| crystal | symmetry | case | theory | remark | result |
|---|---|---|---|---|---|
| A15 Ti3Sb | - | (001)-plane biaxial strain: -2.4%, cell clamped out of plane | PET-OMat-S (machine-learned potential) | - | E_strain 16.41 meV atom⁻¹; mean in-plane normal stress in the tension-positive convention -6.550 GPa |
| FeSi-type chromium monogermanide | - | -1% biaxial strain parallel to (001) | rSCAN | doubtful | E_strain 2.525 meV atom⁻¹; mean in-plane normal stress in the tension-positive convention -3.067 GPa |
| tetragonal tungsten trioxide | P4/ncc | +3.6% [100] uniaxial strain, lateral dimensions fixed | r2SCAN-L | - | E_strain 7.327 meV atom⁻¹; uniaxial stress σ (positive in tension) 5.204 GPa |
| 36H-silicon carbide | P3m1 | -0.5% biaxial strain parallel to (0001) | Vashishta (force field) | - | E_strain 0.739 meV atom⁻¹; mean in-plane normal stress in the tension-positive convention -2.325 GPa |
| RbPbCl3 (rubidium lead trichloride) | R-3 | (11-20)-plane biaxial strain: +1.6%, cell clamped out of plane | r2SCAN meta-GGA | - | E_strain 1.299 meV atom⁻¹; mean in-plane normal stress in the tension-positive convention 0.484 GPa |
| Li10SiP2Se12 | P42mc | +1% uniaxial strain along [100] | PET-OMat-S (machine-learned potential) | - | E_strain 0.188 meV atom⁻¹; uniaxial stress σ (positive in tension) 0.259 GPa |
| Fe2 Mg1 Mn1 N1 | P4/mmm | +1% biaxial strain parallel to (001) | DFT (PBEsol) | - | E_strain 2.331 meV atom⁻¹; mean in-plane normal stress in the tension-positive convention 3.660 GPa |
| Fe3Ir2PdNi6 | Pmm2 | -2.4% biaxial strain in the (001) plane | SevenNet-l3i5 (machine-learned potential) | - | E_strain 10.89 meV atom⁻¹; mean in-plane normal stress in the tension-positive convention -6.160 GPa |
| Al10 Cu2 Mo1 W3 | P4/mmm | +0.5% biaxial strain parallel to (001) | DFT (PBEsol) | - | E_strain 0.808 meV atom⁻¹; mean in-plane normal stress in the tension-positive convention 1.872 GPa |
| Ni1 Ti1 | P-3 | +2% biaxial strain parallel to (0001) | MEAM (force field) | doubtful | E_strain 8.565 meV atom⁻¹; mean in-plane normal stress in the tension-positive convention 5.018 GPa |
| Al3 Fe1 Sc4 | P4/mmm | (001)-plane biaxial strain: +2.4%, cell clamped out of plane | PET-OMat-S (machine-learned potential) | - | E_strain 12.10 meV atom⁻¹; mean in-plane normal stress in the tension-positive convention 4.085 GPa |
| SnSi2O6 | C222 | +2.4% biaxial strain in the (001) plane, other dimensions held | DFT (PBEsol) | - | E_strain 10.37 meV atom⁻¹; mean in-plane normal stress in the tension-positive convention 4.494 GPa |
| Hg1 Se7 Te1 Zn7 | P3m1 | +1% strain applied along the [0001] axis | PET-OMat-S (machine-learned potential) | - | E_strain 0.674 meV atom⁻¹; uniaxial stress σ (positive in tension) 0.851 GPa |
| BaSrTi2O6 (BST50) | P4/mmm | (001)-plane biaxial strain: +1.6%, cell clamped out of plane | r2SCAN meta-GGA | - | E_strain 7.731 meV atom⁻¹; mean in-plane normal stress in the tension-positive convention 6.445 GPa |
| L10 AuCu | - | -3% biaxial strain parallel to (100) | optB88-vdW | doubtful | E_strain 6.838 meV atom⁻¹ |
| Al4 As1 Bi6 In3 | R3m | +1.6% strain applied along the [0001] axis | DFT (PBEsol) | - | E_strain 1.703 meV atom⁻¹; uniaxial stress σ (positive in tension) 1.052 GPa |
| S2 Sc4 Te1 | Cmcm | +1% biaxial strain parallel to (010) | SevenNet-0 (machine-learned potential) | - | E_strain 0.682 meV atom⁻¹; mean in-plane normal stress in the tension-positive convention 0.521 GPa |
| La2Ni3ZnSb4 | P-4m2 | -0.5% uniaxial strain along [110] | PET-OMat-S (machine-learned potential) | - | E_strain 0.122 meV atom⁻¹; uniaxial stress σ (positive in tension) -0.375 GPa |
| Co1 Fe2 Mn1 | P4/mmm | -0.75% strain applied along the [001] axis | MEAM (force field) | - | E_strain 0.239 meV atom⁻¹; uniaxial stress σ (positive in tension) -0.880 GPa |
| Ag2 Bi4 Mg2 Sr3 | P-3m1 | -1.2% biaxial strain parallel to (0001) | vdW-DF2 | - | E_strain 2.785 meV atom⁻¹; mean in-plane normal stress in the tension-positive convention -1.077 GPa |
| Se4 V5 | I4/m | +0.75% biaxial strain parallel to (001) | DFT (PBEsol) | - | E_strain 1.287 meV atom⁻¹; mean in-plane normal stress in the tension-positive convention 1.911 GPa |
| TiSn3S6Se2 | C2 | -1.6% biaxial strain in the (100) plane | r2SCAN meta-GGA | - | E_strain 2.878 meV atom⁻¹; mean in-plane normal stress in the tension-positive convention -1.172 GPa |
| Hg3 Se4 Te2 Zn3 | P3m1 | +2% biaxial strain parallel to (0001) | Stillinger-Weber (force field) | - | E_strain 6.099 meV atom⁻¹; mean in-plane normal stress in the tension-positive convention 1.776 GPa |
| Al6 Ti1 W1 | C2/m | +1% [100] uniaxial strain, lateral dimensions fixed | MACE-MPA-0 (machine-learned potential) | - | E_strain 1.355 meV atom⁻¹; uniaxial stress σ (positive in tension) 2.875 GPa |